When Nb<sub>2</sub>TiHf (F-43m) is calculated with r2SCAN, the density ρ is 9.03 g cm⁻³, the formation energy ΔE<sub>cp</sub> relative to the most competing phases is 77 meV/atom, the E<sub>coh</sub> per atom is 5.91 eV atom⁻¹ and the density of states at the Fermi level is 1.19 per eV per atom.
When TiSc<sub>3</sub>N<sub>4</sub> (Cmmm) (spin-orbit: if heavy) is calculated with phonons alone in r2SCAN, at 300 K, the ρ<sub>ph</sub>(300 K) is 14.89 micro-ohm cm and the electron λ<sub>mfp</sub> (300 K, r2SCAN, any SOC correction applied) is 11.8 nm.